one niobium atom on free-standing monolayer 1H-WS₂ with one tungsten vacancy
functional: r2SCAN+rVV10
remark: this method missed its lab check
depth of the deepest binding site below the free-atom energy (positive if bound): 14.23 eV
most favourable site energy per Nb atom relative to bulk Nb: -7.47 eV
energy at the global minimum site vs. adatom on the pristine sheet: -12.16 eV

CuAl₂ (space group #140), C-H interstitial pair, θ phase, 96-atom host supercell, pair separation 3.86 Å, 1 common host neighbor, C coordinated by 5 Al and H by 2 Al
functional: RPBE on rescaled r2SCAN geometries
remark: not checked against measurements
binding energy (positive for attraction): 0.049 eV

Cu (space group #225), Si-F complex formed by replacing two Cu atoms with one Si and one F, 108-site cell, d_pair = 1.80 Å, site-to-site distance 2.53 Å, 4 host neighbors in common
functional: PBEsol on rescaled r2SCAN geometries
remark: the same calculation in r2SCAN missed its lab check on indium's pairs in Cu and Ag
binding energy (positive for attraction): -0.037 eV

Mo (space group #229), complex of off-centre F_Mo with one O interstitial, supercell size: 108 sites
functional: RPBE on rescaled r2SCAN geometries
remark: not checked against measurements; may include binding to the vacancy beside F; the interaction reaches far, so further shells and periodic images may matter
E_b of the most stable configuration found (E_b > 0 for attraction): 2.461 eV